First-principles data

Within DFT-LDA, MgZn7O8 in Pm is found to have a hole effective mass mh* harmonically averaged over directions of 0.553 m_0.
Ga4Al2PAs5 in Cm was studied in GGA-PBEsol, where its hole effective mass mh* harmonically averaged over directions equals 0.145 m_0.
Within PBE+D3(BJ), orthorhombic strontium stannate in Pnma (remark: doubtful) is found to have a hole effective mass mh* harmonically averaged over directions of 1.884 m_0.
Within GGA-PBEsol, orthorhombic barium indate (-2.25% axial strain in the [100] direction) (remark: doubtful) is found to have a hole effective mass mh* harmonically averaged over directions of 0.731 m_0.
Within PW91, a free-standing 2D crystal of tin monoselenide (SnSe) (in-plane strain: -1%, biaxial) is found to have a hole effective mass mh* harmonically averaged over directions of 0.117 m_0, a strain-induced change in total energy of 1.940 meV atom⁻¹ and a mean normal membrane stress (tension positive) of -0.565 N/m.
Co1 Mn1 P2 V2 in R3m was studied in PBE+U, where its hole effective mass mh* harmonically averaged over directions equals 0.726 m_0.
tin dioxide (SnO2) in P42/nmc was studied in GGA-PBE (remark: doubtful), where its hole effective mass mh* harmonically averaged over directions equals 1.087 m_0.
perovskite gadolinium scandate was studied in GGA-PBEsol (remark: doubtful), where its hole effective mass mh* harmonically averaged over directions equals 1.038 m_0.